{"formula": "cubic ScNiSn", "sg": "F-43m, #216", "xc": "HSE06", "remark": "without LO-TO splitting", "highest phonon wavenumber at q = 0 (without LO–TO splitting) [cm⁻¹]": 228}
{"formula": "CaBiO3", "sg": "R3", "xc": "PBEsol", "remark": "without LO-TO splitting", "highest phonon wavenumber at q = 0 (without LO–TO splitting) [cm⁻¹]": 567}
{"formula": "tetragonal ordered Hf0.5Zr0.5Zn", "sg": "P4/mmm, #123", "xc": "HSE06", "remark": "without LO-TO splitting", "highest phonon wavenumber at q = 0 (without LO–TO splitting) [cm⁻¹]": 189}
{"formula": "CrB-type vanadium monoboride", "xc": "WC", "remark": "without LO-TO splitting", "highest phonon wavenumber at q = 0 (without LO–TO splitting) [cm⁻¹]": 794}